cubic TiSrO3, Ba_Sr center by DD-RSH-CAM => d_min(Ba–O), q = 0 2.79 Å, off-center displacement of Ba (charge state 0) 0.00 Å
ferroelectric orthorhombic ZrO2, Ba_Zr center by DD-RSH-CAM (remark: this charge state isn't settled) => d_min(Ba–O), q = 0 2.45 Å, off-center displacement of Ba (charge state 0) 0.42 Å
TiZrPb2O6 [R3m], Ba_Zr center by DD-RSH-CAM (remark: this charge state isn't settled) => d_min(Ba–O), q = +2 2.44 Å, off-center displacement of Ba (charge state +2) 0.71 Å, d_min(Ba–O), q = +1 2.52 Å, off-center displacement of Ba (charge state +1) 0.84 Å, d_min(Ba–O), q = 0 2.51 Å, off-center displacement of Ba (charge state 0) 0.81 Å
Aurivillius-phase Ta2Bi2SrO9 [Cmc2_1], Ba_Ta center by DD-RSH-CAM => d_min(Ba–O), q = +1 2.45 Å, off-center displacement of Ba (charge state +1) 1.12 Å, d_min(Ba–O), q = -1 2.40 Å, off-center displacement of Ba (charge state -1) 1.00 Å, d_min(Ba–O), q = -3 2.38 Å, off-center displacement of Ba (charge state -3) 0.66 Å